{"compound": "Mg4PdTl", "space_group": "I422", "method": "HSE06", "lowest optical phonon at the zone centre (negative if imaginary) [cm⁻¹]": 68.69}
{"compound": "MoCo", "space_group": "P4/mmm", "system": "+2% biaxial strain in the (001) plane, other dimensions held", "method": "LDA", "lowest optical phonon at the zone centre (negative if imaginary) [cm⁻¹]": 168.9}